Calculated properties

| Crystal | Symmetry | Functional | DOS within ~0.4 eV of E_F [states/eV per atom] | Spin polarisation near the Fermi level [%] | Largest atomic spin magnetic moment [μ_B] |
|---|---|---|---|---|---|
| CoPt5 | No. 38 | r2SCAN | 0.966 | -17.30 | 2.333 |